Simulation summary

At the r2SCAN-D4//ωB97X-D3(BJ) level, the S⁻ + F channel of DEA to gaseous SF (remark: not checked against measurements) shows a thermochemical threshold energy at 0 K of 1.59 eV.

At the r²SCAN level, the Si_Ga defect in gallium mononitride (charge +1) shows a distance from Si to N (the 4 nearest N) of 1.78 Å and a stretching force constant between Si and N (the 4 nearest N) of 11.2 eV/Å².